{"formula": "Au₃Hf", "sg": "Pmmn, #59", "case": "(101) top surface, in-plane current perpendicular to [010], single crystal, fully diffuse surfaces, setting with a < b", "xc": "r2SCAN + a Boltzmann size-effect model", "remark": "not checked against measurements; its bulk resistivity comes from a calculation that missed its lab check", "thin-film resistivity at 295 K and 5 nm thickness [μΩ·cm]": 49.7, "thin-film resistivity at 295 K and 10 nm thickness [μΩ·cm]": 38.7, "thin-film resistivity at 295 K and 20 nm thickness [μΩ·cm]": 33.1}
{"formula": "CdPt₂Ca₂", "sg": "Immm, #71", "case": "(001) single crystal, in-plane transport perpendicular to [100], fully diffuse surface scattering (p = 0)", "xc": "r2SCAN + a Boltzmann size-effect model", "remark": "not checked against measurements; its bulk resistivity comes from a calculation that missed its lab check", "thin-film resistivity at 295 K and 5 nm thickness [μΩ·cm]": 18.2, "thin-film resistivity at 295 K and 10 nm thickness [μΩ·cm]": 14.8, "thin-film resistivity at 295 K and 20 nm thickness [μΩ·cm]": 12.8}